First-principles data

Task: estimate the DFT-r2SCAN result for the (100) monoclinic CsAlSe2 surface (C2/c, No. 15) (film thickness 10.6 Å).
Answer: ionization energy 4.86 eV

Task: estimate the DFT-r2SCAN result for the (110) monoclinic AuSbTe surface (C2/c, No. 15) (film thickness 8.4 Å).
Answer: ionization energy 5.02 eV

Q: What does DFT-HSE06 give for a (100)-oriented slab of Na3CrO4 (slab thickness of about 10 Å, indexed in the ordered cell, O atoms nearest the surface replaced with Se)?
A: The ionization energy is 5.98 eV.

Q: What does optB86b-vdW give for a sheet of HfS2Cl2 (C2/m) (1 layer)?
A: The ionization energy is 6.24 eV.

Task: estimate the DFT-r2SCAN result for the (010) monoclinic RbTlCdSe2 surface (C2/m, No. 12) (film thickness 6.6 Å).
Answer: ionization energy 4.17 eV

Task: estimate the r2SCAN+rVV10 result for the (010) orthorhombic Pb4SnSe2Te3 surface (Imm2, No. 44) (film thickness 6.3 Å).
Answer: ionization energy 4.40 eV

Task: estimate the PBEsol+D3(BJ) result for the (110) monoclinic Mg2Si3O8 surface (C2/m, No. 12) (film thickness 14.2 Å).
Answer: ionization energy 7.32 eV

Q: What does TPSS give for the (100) orthorhombic BaMgY2O5 surface (Immm, No. 71) (film thickness 3.8 Å)?
A: The ionization energy is 4.21 eV.

Task: estimate the DFT (LDA) result for the (010) monoclinic Cd3O2Cl2 surface (P21/c, No. 14) (film thickness 10.1 Å).
Answer: ionization energy 6.53 eV

Task: estimate the DFT-PBEsol result for the (110) monoclinic Mg2TaN3 surface (C2/c, No. 15) (film thickness 9.9 Å).
Answer: ionization energy 4.38 eV

Task: estimate the vdW-DF2 result for the (11-20) hexagonal La2PdNiSb2 surface (P-6m2, No. 187) (film thickness 9.0 Å).
Answer: ionization energy 4.19 eV

Q: What does TASK give for the (001) tetragonal YScN2 surface (I41/amd, No. 141) (film thickness 9.3 Å)?
A: The ionization energy is 2.82 eV.

Q: What does DFT-HSE06 give for the (100) surface of Hg3STe2 (Imm2) (11.2 Å film)?
A: The ionization energy is 5.53 eV.

Task: estimate the HISS result for the (010) double perovskite MgLa2IrO6 surface (film thickness 8.4 Å) (remark: doubtful: this k-mesh is coarse for a metal).
Answer: ionization energy 5.96 eV

Q: What does DFT-r2SCAN give for the (11-20) trigonal K3Na3Bi2 surface (P3m1, No. 156) (film thickness 14.1 Å)?
A: The ionization energy is 2.71 eV.

Task: estimate the DFT-r2SCAN result for a two-dimensional structure of aluminium trichloride (AlCl3).
Answer: ionization energy 8.31 eV

Task: estimate the PBEsol+D3(BJ) result for the (010) surface of Ge3Se4 (C2/m) (5.6 Å film).
Answer: ionization energy 4.60 eV

Task: estimate the rev-vdW-DF2 result for the (11-20) facet of hexagonal yttrium selenide fluoride (YSeF) (P63/mmc, No. 194) (film thickness 7.9 Å).
Answer: ionization energy 5.80 eV

Task: estimate the mBEEF result for the (100) tetragonal CdZn4Se4Te surface (I-4m2, No. 119) (film thickness 4.1 Å).
Answer: ionization energy 5.83 eV

Q: What does HISS give for the (001) surface of Sr2Sc2O5 (C2/m) (11.1 Å film)?
A: The ionization energy is 6.80 eV.

Task: estimate the DFT (LDA) result for a sheet of ZnPS3.
Answer: ionization energy 6.53 eV

Q: What does DFT-HSE06 give for a two-dimensional structure of SiBiTe3?
A: The ionization energy is 5.75 eV.

Task: estimate the PBEsol+D3 result for the (11-20) facet of rhombohedral cesium hexafluoroaurate(V) (CsAuF6) (R-3m, No. 166) (film thickness 12.1 Å).
Answer: ionization energy 8.54 eV

Task: estimate the DFT-r2SCAN result for the (111) cubic Ba2MgH6 surface (Fm-3m, No. 225) (film thickness 18.4 Å).
Answer: ionization energy 3.94 eV